r²SCAN run on hcp Ru (202̄1)[12̄10] symmetric tilt grain boundary containing Ta, substitutional at a Ru site 1.3 Å from the GB plane, one solute per 0.72 nm² (remark: this method missed its lab check) finished: segregation energy from a substitutional site in bulk Ru (negative if bound) = -0.13 eV